DFT results

HSE06-D3(BJ)//r²SCAN+rVV10 gives the reaction Al-O-H* + SiH(NMe2)3 → Al-O-SiH(NMe2)2* + HNMe2 (next cycle's ligand exchange; following O-H* + AlMe3 → O-AlMe2* + CH4 and then O-AlMe2* + H2O → O-AlMe(OH)* + CH4 and then O-AlMe(OH)* + H2O → O-Al(OH)2* + CH4; the grafted Al is bonded to one O and one OH of the surface) on α-cristobalite SiO2(101) with 4.9 single silanols per nm² (1.63 nm² cell) (remark: the starting surface has a lower form) a computed E_gap (thin slab, incl. surface states, before reaction) of 7.22 eV, a pre-reaction HOMO level of the slab relative to E_vac of -8.48 eV, an E_LUMO of the slab vs. vacuum (before the step) of -1.26 eV, a computed HOMO–LUMO gap of the thin slab after reaction (including surface states, any gaseous by-product removed) of 4.58 eV, a post-reaction HOMO level of the slab relative to E_vac (any gaseous by-product removed) of -5.87 eV and a vacuum-referenced LUMO level of the slab after the step and desorption of any gaseous product of -1.29 eV.